DFT results

DD-PBE0 run on triclinic C18H10F6 (No. 2), pressurized to 4 GPa finished: calculated minimum direct energy gap = 2.075 eV